Simulation summary

compound & symmetry & system & functional & remark & result \\
\hline
Ruddlesden-Popper Sr$_3$Fe$_2$O$_6$ & No. 139 & +2.4% biaxial strain in the (110) plane, other dimensions held & GGA-PBE & - & largest spin moment on one atom 3.521 μB; energy relative to the unstrained cell 11.57 meV/atom; mean in-plane stress, positive in tension 5.503 GPa \\
ordered Ge$_{1.5}$Sn$_{1.5}$N$_4$ & No. 174 & -2.4% biaxial strain in the (0001) plane & GGA-PBE & - & energy relative to the unstrained cell 12.41 meV/atom; mean in-plane stress, positive in tension -5.509 GPa \\
Hf3GeO8 & Pmm2 & - & r²SCAN & - & calculated band gap 2.63 eV \\
KLaSn$_2$O$_6$ & No. 38 & +1% biaxial strain in the (010) plane & HSE06@PBE & - & calculated band gap 2.55 eV \\
CuZn$_3$O$_4$ & No. 12 & -1.5% biaxial strain in the (001) plane & HSE & - & largest spin moment on one atom 0.732 μB \\
alpha-NiS & P63/mmc & +2% uniaxial strain along [1-100] & r²SCAN & - & lowest optical phonon at the zone centre (negative if imaginary) 78.65 cm⁻¹ \\
ordered PbS$_{0.25}$Se$_{0.75}$ & No. 44 & - & LDA & - & energy of formation -0.40 eV/atom \\
InNi$_2$Sb & No. 187 & - & revPBE & doubtful: it includes the strain energy of another functional's geometry & energy of formation -0.19 eV/atom \\